Calculated properties

According to HSE06, the yttrium ruthenium oxide Y₂RuO₆ [P2₁/c, no. 14] has a computed direct band gap of 1.34 eV.